Within r2SCAN meta-GGA, the (10-10) surface of HfCoGa (space group P-62m) (ending in half a plane of HfCoGa over Ga) is found to have an outward displacement of the outermost Ga atoms relative to the slab centre of 0.16 angstrom, an outward displacement of the outermost Co atoms relative to the slab centre of -0.13 angstrom and an outward displacement of the outermost Hf atoms relative to the slab centre of -0.29 angstrom.
Within r2SCAN meta-GGA, the (0001) BaRhRuO6 surface (space group P312) (terminated by half a plane of Ba over 3 O) is found to have an outward displacement of the outermost Ba atoms relative to the slab centre of -0.47 angstrom.
Within r²SCAN+rVV10, the (100) surface of B2S3 (space group P21/c) (ending in B over 2 S and B) is found to have an outward displacement of the outermost B atoms relative to the slab centre of -0.07 angstrom.
Within r2SCAN meta-GGA, the (100) surface of Ca3Au3In (space group Pnma) (ending in Au over In) is found to have an outward displacement of the outermost Au atoms relative to the slab centre of -0.39 angstrom.
the (010) Y11Ni4In9 surface (space group Cmmm) (terminated by 2 In over 2 Y) was studied in r2SCAN meta-GGA, where its outward displacement of the outermost In atoms relative to the slab centre equals -0.08 angstrom.
Within r2SCAN meta-GGA, the (112) YIrIn5 surface (space group P4/mmm) (terminated by 2 In over YIrIn) is found to have an outward displacement of the outermost In atoms relative to the slab centre of 0.19 angstrom.
the (001) Ti2B3 surface (space group Cmcm) (terminated by Ti2B3 over Ti2B3) was studied in r2SCAN meta-GGA, where its outward displacement of the outermost Ti atoms relative to the slab centre equals 0.05 angstrom and its outward displacement of the outermost B atoms relative to the slab centre equals -0.05 angstrom.
the (001) CoMnS2 surface (space group P-4m2) (terminated by S over CoMn) was studied in r²SCAN+rVV10, where its outward displacement of the outermost S atoms relative to the slab centre equals 0.02 angstrom.
the (101) Ag2Ti2P2S11 surface (space group Pnma) (terminated by 2 S over AgS3) was studied in r²SCAN+rVV10, where its outward displacement of the outermost S atoms relative to the slab centre equals 0.02 angstrom.
Within r2SCAN meta-GGA, the (101) LaCo2Ge2 surface (space group I4/mmm) (terminated by half a plane of La over Co) is found to have an outward displacement of the outermost La atoms relative to the slab centre of -0.26 angstrom.
Within r²SCAN+rVV10, the (001) BaZnS2 surface (space group Pnma) (terminated by S over Ba) is found to have an outward displacement of the outermost S atoms relative to the slab centre of -0.02 angstrom.
Within r2SCAN meta-GGA, the (101) surface of Nb2MoRh (space group P4/mmm) (ending in half a plane of Mo over Nb) is found to have an outward displacement of the outermost Mo atoms relative to the slab centre of -0.21 angstrom.
the (10-10) CaCdSn surface (space group P-62m) (terminated by Ca over Sn) was studied in r2SCAN meta-GGA, where its outward displacement of the outermost Ca atoms relative to the slab centre equals -0.10 angstrom.
the (001) MgGa2SiAs4 surface (space group I-42m) (terminated by half a plane of Ga over 2 As) was studied in r2SCAN meta-GGA, where its outward displacement of the outermost Ga atoms relative to the slab centre equals -1.21 angstrom.
Within r2SCAN meta-GGA, the (11-1) SnRuS surface (space group P21/c) (terminated by S over Sn) is found to have an outward displacement of the outermost S atoms relative to the slab centre of 0.00 angstrom.
The (010) surface of HoNiAl2 (space group Cmcm) (ending in Ho over 2 Al) was studied in r2SCAN meta-GGA, where its outward displacement of the outermost Ho atoms relative to the slab centre equals -0.18 angstrom.
the (100) CuInSe2 surface (space group P-4m2) (terminated by half a plane of CuSe over InSe) was studied in r²SCAN+rVV10, where its outward displacement of the outermost Cu atoms relative to the slab centre equals -0.39 angstrom and its outward displacement of the outermost Se atoms relative to the slab centre equals 0.21 angstrom.
the (10-10) TiTe surface (space group P63/mmc) (terminated by Te over 2 Ti) was studied in r2SCAN meta-GGA, where its outward displacement of the outermost Te atoms relative to the slab centre equals 0.15 angstrom.
Within r2SCAN meta-GGA, the (111) surface of L12 TiAl3 (space group Pm-3m) (ending in TiAl3 over TiAl3) is found to have an outward displacement of the outermost Ti atoms relative to the slab centre of -0.14 angstrom and an outward displacement of the outermost Al atoms relative to the slab centre of 0.18 angstrom.
the (010) ordered Cd0.5Zn0.5O surface (space group Pna21) (terminated by O over CdZn) was studied in r2SCAN meta-GGA, where its outward displacement of the outermost O atoms relative to the slab centre equals -0.01 angstrom.
Within r2SCAN meta-GGA, the (100) AgCu3V4O12 surface (space group Im-3) (terminated by half a plane of V over 4 O) is found to have an outward displacement of the outermost V atoms relative to the slab centre of -0.16 angstrom.
The (100) surface of Sr2YInS5 (space group Cmc21) (ending in Sr2YInS5 over Sr2YInS5) was studied in r2SCAN meta-GGA, where its outward displacement of the outermost Sr atoms relative to the slab centre equals -0.26 angstrom, its outward displacement of the outermost Y atoms relative to the slab centre equals -0.34 angstrom and its outward displacement of the outermost In atoms relative to the slab centre equals -0.16 angstrom.
Within r2SCAN meta-GGA, the (010) face of ferroelectric KDP (KH2PO4) (terminated by H over O and O) is found to have an outward displacement of the outermost H atoms relative to the slab centre of -0.62 angstrom.
the (001) layered perovskite Rb2MgF4 surface (terminated by RbF over MgF2) was studied in r2SCAN meta-GGA, where its outward displacement of the outermost F atoms relative to the slab centre equals -0.01 angstrom and its outward displacement of the outermost Rb atoms relative to the slab centre equals 0.00 angstrom.